Simulation summary

Task: estimate the r2SCAN+rVV10 result for the removal of one surface atom as WI2(g) on bare W(110) following iodine adsorption, 10.6 × 10¹⁴ cm⁻² I added (lateral cell area of 0.85 nm²) (remark: not checked against measurements; a rebuilt layer, which a real surface needn't reach; an upper bound).
Answer: removal energy (at the easiest site found, with any ligands taken from the surface) 3.31 eV